First-principles data

1. orthorhombic SrO₂ (No. 63), uniaxial [100] strain of -2%: DFT-PBEsol total (electronic + ionic) dielectric constant 6.9
2. MgHgS2 (I-42d): DFT-PBEsol (remark: doubtful) total (electronic + ionic) dielectric constant 11.7
3. CsKBrI (R3m), -1% uniaxial strain along [0001]: DFT (r2SCAN) total (electronic + ionic) dielectric constant 5.1
4. Ge2N2O (Cmc21), +0.8% biaxial strain in the (001) plane: DFT-PBEsol total (electronic + ionic) dielectric constant 7.7
5. rhombohedral Na₂BaSnBr₆ (No. 146): DFT-PBEsol total (electronic + ionic) dielectric constant 10.0
6. InAl4SbAs4 (Imm2), +1.5% biaxial strain in the (001) plane, other dimensions held: DFT-PBEsol (remark: doubtful) total (electronic + ionic) dielectric constant 13.6
7. tetragonal CdGa₂O₄ (No. 111), +2.4% equibiaxial strain in (001), other strain components zero: DFT-PBEsol total (electronic + ionic) dielectric constant 8.4
8. tetragonal ZnTiN₂ (No. 122), strained +3.38% in shear between [001] and [100]: DFT-PBEsol total (electronic + ionic) dielectric constant 15.4
9. rhombohedral SrPbF₆ (No. 148): DFT-PBEsol (remark: doubtful: two programs disagree under PBEsol) total (electronic + ionic) dielectric constant 16.0
10. monoclinic LaAlSe₂ (No. 11): DFT-PBEsol (remark: doubtful) total (electronic + ionic) dielectric constant 30.8
11. monoclinic Cs₂MoO₂S₂ (No. 15), -3.6% equibiaxial strain in (001), other strain components zero: DFT (r2SCAN) total (electronic + ionic) dielectric constant 5.7
12. Be3CdSeTe3 (R3m): DFT (r2SCAN) total (electronic + ionic) dielectric constant 9.6
13. trigonal CsRb₂At₃ (No. 164), -0.5% (0001) biaxial strain: DFT (r2SCAN) total (electronic + ionic) dielectric constant 5.1
14. monoclinic AgSr₂Br₅ (No. 15): DFT (r2SCAN) total (electronic + ionic) dielectric constant 10.4
15. orthorhombic RbLiBr₂ (No. 71), at a pressure of 1.5 GPa: DFT (r2SCAN) total (electronic + ionic) dielectric constant 5.7
16. orthorhombic LaLu₃O₆ (No. 31), +2% equibiaxial strain in (100), other strain components zero: DFT (r2SCAN) total (electronic + ionic) dielectric constant 29.8
17. Bi2Si2O7 (C2/m): r2SCAN+D3(BJ)-ATM total (electronic + ionic) dielectric constant 17.3
18. tetragonal Sr₄AsBiO (No. 107), using the Sr₄SbBiO cell parameters: r2SCAN+D3(BJ)-ATM total (electronic + ionic) dielectric constant 21.2
19. weberite-type La₃TaO₇, -3% uniaxial deformation along [010], cell otherwise fixed: DFT (r2SCAN) total (electronic + ionic) dielectric constant 38.2
20. BaGeO3 (R-3), +1% biaxial strain in the (11-20) plane: DFT (r2SCAN) total (electronic + ionic) dielectric constant 15.0
21. Li2HgSiS2Se2 (C2): DFT (r2SCAN) total (electronic + ionic) dielectric constant 10.7
22. tetragonal BeCdO₂ (No. 122), at a pressure of 12 GPa: DFT-PBEsol total (electronic + ionic) dielectric constant 11.1
23. Ca5MgSSe5 (Cm): DFT-PBEsol total (electronic + ionic) dielectric constant 13.8
24. monoclinic BaPbCdO₂Cl₂ (No. 8): DFT (r2SCAN) total (electronic + ionic) dielectric constant 12.7